First-principles data

Task: estimate the TPSS result for Mo6AlSi in Pm-3.
Answer: V/N 14.9 Å³/atom

Task: estimate the PBEsol+DMFT result for Co3NiCu8 in P-3m1.
Answer: largest screened d-shell local moment in the paramagnetic phase 1.039 μB, maximum instantaneous local moment of a d shell 1.659 μB and mass enhancement factor 2.826

Task: estimate the vdW-DF2 result for SrCaBr2 in R-3m (+3% uniaxial strain along [1-100]).
Answer: V/N 43.5 Å³/atom

Q: What does DFT (PBEsol) give for K2ZrRuO6 in Amm2 (remark: without LO-TO splitting)?
A: The ω_max(Γ) is 804 cm-1.

Q: What does HSE06 hybrid DFT give for VMnGa in I4mm?
A: The elastic stiffness constant C13 is 137.8 GPa, the elastic stiffness constant C33 is 271.9 GPa, the elastic stiffness constant C44 is 128.8 GPa, the Hill-averaged Poisson ratio is 0.259, the longitudinal wave velocity of the polycrystalline aggregate is 6.729 km/s and the S-wave velocity of the polycrystalline material is 3.839 km/s.

Task: estimate the SevenNet-0 (machine-learned potential) result for KRuF6 in P312.
Answer: isotropic shear modulus μ (Hill approximation) 3.92 GPa, VRH Young's modulus 10.48 GPa, elastic stiffness constant C11 12.34 GPa, elastic stiffness constant C12 7.69 GPa, elastic stiffness constant C13 10.66 GPa and elastic stiffness constant C33 21.28 GPa

Q: What does HSE06 hybrid DFT give for CaIrO3-type MgGeO3?
A: The frequency of the highest optical mode at Γ in the computed cell is 764.5 cm-1.

Task: estimate the DFT (PBEsol) result for NiCo4Pd in P2/m.
Answer: lowest optical phonon frequency at Γ (imaginary shown as negative) 104.4 cm-1